First-principles data

crystal; case; functional; remark; result
unsupported (101) nanosheet comprising 8 cationic layers of orthorhombic Pca21-ZrO2; polar direction c, O exchanged for NH at a coverage of 3 per 37 Å² per face, face signs follow the as-cut polarization; r2SCAN+rVV10; "not checked against measurements; the film left that phase as it relaxed, and what it became depends on the search"; "cation interlayer distance d_1,2, counted from the positive polar face 1.528 angstrom; cation interlayer distance d_2,3, counted from the positive polar face 2.011 angstrom; cation interlayer distance d_3,4, counted from the positive polar face 1.667 angstrom; cation interlayer distance d_4,5, counted from the positive polar face 2.012 angstrom; cation interlayer distance d_5,6, counted from the positive polar face 1.667 angstrom; cation interlayer distance d_6,7, counted from the positive polar face 2.012 angstrom"
unsupported 8-cation-layer HfO2 (100) slab cleaved from the centrosymmetric orthorhombic Pbcn phase; indexing cell: 4.9 × 5.7 × 5.2 Å, adsorbates: none; r2SCAN+rVV10; not checked against measurements; "interlayer spacing between cation layers 1 and 2 (numbered from the surface, averaged over both faces) 2.435 angstrom; interlayer spacing between cation layers 2 and 3 (numbered from the surface, averaged over both faces) 2.458 angstrom; interlayer spacing between cation layers 3 and 4 (numbered from the surface, averaged over both faces) 2.453 angstrom; interlayer spacing between cation layers 4 and 5 (numbered from the surface, averaged over both faces) 2.455 angstrom"
unsupported (111) nanosheet comprising 5 cationic layers of m-Hf0.5Zr0.5O2 (P21/c); alternating Hf and Zr planes, 1 HCl adsorbed per 49 Å² cell on each surface; r2SCAN+rVV10; "not checked against measurements; sensitive to the arrangement of H"; "cation interlayer distance d_1,2, counted from the higher-vacuum-level face 2.835 angstrom; cation interlayer distance d_2,3, counted from the higher-vacuum-level face 2.834 angstrom; cation interlayer distance d_3,4, counted from the higher-vacuum-level face 2.836 angstrom; cation interlayer distance d_4,5, counted from the higher-vacuum-level face 2.830 angstrom"
freestanding anatase (I41/amd) TiO2 (100) slab with 8 cation layers; 2×1 slab model with a 72 Å² cross section, 7 H2O added to each of its two faces; r2SCAN+rVV10; not checked against measurements; "interlayer spacing between cation layers 1 and 2 (numbered from the surface, averaged over both faces) 1.838 angstrom; interlayer spacing between cation layers 2 and 3 (numbered from the surface, averaged over both faces) 1.931 angstrom; interlayer spacing between cation layers 3 and 4 (numbered from the surface, averaged over both faces) 1.862 angstrom; interlayer spacing between cation layers 4 and 5 (numbered from the surface, averaged over both faces) 1.913 angstrom"